First-principles data

Sc5ZrAg4 (space group #123) by DFT (r2SCAN) => computed E_gap 0.00 eV
CsRb2NpF8 (space group #119) by DFT (r2SCAN) => m_e* (DOS) 16 mₑ, CB effective density of states at 300 K 1.5e+21 per cm³, energy of the next same-spin conduction band above the lowest conduction band 0.35 eV, opposite-spin CB edge relative to the overall CB minimum 1.33 eV, effective hole mass for density of states calculations 27 mₑ, effective valence band density of states (300 K) 3.6e+21 per cm³
Cs2Mg2SnTe4 (space group #12) by r2SCAN+rVV10 => effective mass of holes in the b direction 0.42 mₑ, hole effective mass at 3° from the c axis 1.0 mₑ, hole effective mass at 3° from the normal to the bc plane 3.8 mₑ
Tl2CdGeSe4 (space group #121) by r2SCAN+rVV10 shifted to the HSE06 gap => computed onset energy in excess of the band gap E_g 1.00 eV, photon energy at which the direct absorption coefficient reaches 10 μm⁻¹ 2.40 eV, 589 nm absorption coefficient due to k-conserving transitions 0.80 per μm, maximum theoretical PV efficiency for a 0.5-micrometer-thick absorber (direct absorption only) 10.4 %
Mn3B (space group #82) by DFT (r2SCAN) => NN Mn–B separation 2.15 Å
Ba2NiZn4 (space group #139) by DFT (r2SCAN) => resistivity–mean free path product along the worst axis 30.2 ×10⁻¹⁶ Ω m²
Fr2KPuBr6 (space group #225) by r2SCAN+rVV10 => volume 41.1 Å³ per atom
NbPtAl (space group #194) by DFT (r2SCAN) => spectral width of the indefinite-permittivity range 0.00 eV, average interband dielectric loss factor ε″ over the 800–2500 nm band 43